Calculated properties

At the MACE-MPA-0 (machine-learned potential) level, the Al5Ir4Ti(110) surface in P4/mmm (4.2 Å thick film) shows a surface energy σ of 1.95 J m-2.
At the GGA-PBEsol level, the AsC2Cr4Ge(11-20) surface in P-6m2 (4.4 Å thick film) shows a surface energy σ of 2.27 J m-2.
According to PET-MAD-S 1.6 (machine-learned potential), the Ga4Ir2Sc3(001) surface in C2/m (13.9 Å thick film) has a surface energy σ of 1.49 J m-2.
According to WC, the NiPdSb(110) surface in F-43m (4.1 Å thick film) (remark: doubtful: it includes the strain energy of another functional's geometry) has a surface energy σ of 1.36 J m-2.